Calculated properties

- monoclinic CdFe₂AsO₄ (C2/c, No. 15): r2SCAN+U shifted to the HSE06 gap long-wavelength refractive index 4.05, electronic contribution to the dielectric constant 16.4, double refraction at long wavelengths 3.409, birefringence (λ = 589 nm) 2.407, threshold energy for direct absorption of 1 per micrometer 0.72 eV, calculated optical absorption onset relative to Eg 0.00 eV
- rhombohedral Ba₇Ti₂Ta₄O₂₁ (R3̄m, No. 166): r2SCAN shifted to the HSE06 gap long-wavelength refractive index 2.10, electronic contribution to the dielectric constant 4.42, refractive index at a wavelength of 589 nm 2.15, double refraction at long wavelengths 0.090, birefringence (λ = 589 nm) 0.099, Abbe number 30
- Sr3NiGe2O8 (P-3m1): r2SCAN+U shifted to the HSE06 gap long-wavelength refractive index 1.82, electronic contribution to the dielectric constant 3.33, refractive index at a wavelength of 589 nm 1.85, double refraction at long wavelengths 0.057, birefringence (λ = 589 nm) 0.058, Abbe number 45
- monoclinic LiCrV₂O₇ (C2, No. 5): r2SCAN+U shifted to the HSE06 gap long-wavelength refractive index 2.16, electronic contribution to the dielectric constant 4.66, refractive index at a wavelength of 589 nm 2.25, double refraction at long wavelengths 0.121, birefringence (λ = 589 nm) 0.129, Abbe number 17
- triclinic C₅H₁₀N₂S₅ (P1̄, No. 2): r2SCAN+rVV10 shifted to the HSE06 gap long-wavelength refractive index 1.95, electronic contribution to the dielectric constant 3.79, refractive index at a wavelength of 589 nm 2.01, double refraction at long wavelengths 0.466, birefringence (λ = 589 nm) 0.539, Abbe number 19
- rhombohedral LaAlH₆ (R3̄m, No. 166): r2SCAN shifted to the HSE06 gap long-wavelength refractive index 2.26, electronic contribution to the dielectric constant 5.12, refractive index at a wavelength of 589 nm 2.37, double refraction at long wavelengths 0.039, birefringence (λ = 589 nm) 0.037, Abbe number 16
- FeGeF4 (C2/c): r2SCAN+U+rVV10 shifted to the HSE06 gap long-wavelength refractive index 1.73, electronic contribution to the dielectric constant 2.98, refractive index at a wavelength of 589 nm 1.77, double refraction at long wavelengths 0.110, birefringence (λ = 589 nm) 0.140, Abbe number 21
- monoclinic Ga₃O₃N (Pm, No. 6): r2SCAN shifted to the HSE06 gap long-wavelength refractive index 1.87, electronic contribution to the dielectric constant 3.49, refractive index at a wavelength of 589 nm 1.91, double refraction at long wavelengths 0.034, birefringence (λ = 589 nm) 0.026, threshold energy for direct absorption of 1 per micrometer 3.16 eV
- monoclinic Li₂P₂Se₆ (C2/m, No. 12): r2SCAN shifted to the HSE06 gap long-wavelength refractive index 2.62, electronic contribution to the dielectric constant 6.86, refractive index at a wavelength of 589 nm 3.04, double refraction at long wavelengths 0.351, birefringence (λ = 589 nm) 0.472, threshold energy for direct absorption of 1 per micrometer 2.25 eV
- orthorhombic Mn₂OF₃ (Cmcm, No. 63): r2SCAN+U shifted to the HSE06 gap long-wavelength refractive index 2.20, electronic contribution to the dielectric constant 4.84, refractive index at a wavelength of 589 nm 4.31, double refraction at long wavelengths 0.496, birefringence (λ = 589 nm) 1.666, threshold energy for direct absorption of 1 per micrometer 1.69 eV
- monoclinic ErCuW₂O₈ (P2/c, No. 13): r2SCAN shifted to the HSE06 gap long-wavelength refractive index 2.42, electronic contribution to the dielectric constant 5.84, refractive index at a wavelength of 589 nm 2.78, double refraction at long wavelengths 0.334, birefringence (λ = 589 nm) 0.553, threshold energy for direct absorption of 1 per micrometer 2.29 eV
- orthorhombic K₂HgCl₂F₂ (Pbam, No. 55): r2SCAN shifted to the HSE06 gap long-wavelength refractive index 1.67, electronic contribution to the dielectric constant 2.80, refractive index at a wavelength of 589 nm 1.70, double refraction at long wavelengths 0.081, birefringence (λ = 589 nm) 0.092, Abbe number 33
- triclinic Na₅LiCo₂(CO₃)₂(PO₄)₂ (P1, No. 1): r2SCAN+U shifted to the HSE06 gap long-wavelength refractive index 1.60, electronic contribution to the dielectric constant 2.55, refractive index at a wavelength of 589 nm 1.61, double refraction at long wavelengths 0.074, birefringence (λ = 589 nm) 0.077, Abbe number 59
- Cs2AuF6 (C2/m): r2SCAN shifted to the HSE06 gap long-wavelength refractive index 1.68, electronic contribution to the dielectric constant 2.82, refractive index at a wavelength of 589 nm 1.72, double refraction at long wavelengths 0.079, birefringence (λ = 589 nm) 0.115, threshold energy for direct absorption of 1 per micrometer 2.68 eV
- orthorhombic Ca₃Te₂Se (Immm, No. 71): r2SCAN+rVV10 shifted to the HSE06 gap long-wavelength refractive index 2.38, electronic contribution to the dielectric constant 5.67, refractive index at a wavelength of 589 nm 2.54, double refraction at long wavelengths 0.005, birefringence (λ = 589 nm) 0.006, threshold energy for direct absorption of 1 per micrometer 3.26 eV
- Ba3PdBi2 (Pnma): r2SCAN+rVV10 shifted to the HSE06 gap long-wavelength refractive index 3.55, electronic contribution to the dielectric constant 12.6, refractive index at a wavelength of 589 nm 4.04, double refraction at long wavelengths 0.241, birefringence (λ = 589 nm) 0.673, threshold energy for direct absorption of 1 per micrometer 0.74 eV